Compound  Case  Method  Remark  Quadrupole coupling C_Q of ¹⁷O [MHz]
InGaZnO4 (amorphous, low density, 4.75 g/cm³)  O atom (bonded to 1 In, 1 Ga and 2 Zn; 3.11 Å from the defect) at interstitial H (charge -1; as H on metal; nearest metals Zn at 1.6 Å, In at 2.1 Å, Zn at 2.1 Å, Ga at 3.0 Å and In at 3.2 Å)  HSE06 on r²SCAN geometries  such values missed their lab check; a learned potential made the glass; usually not the lowest form at this charge  -2.98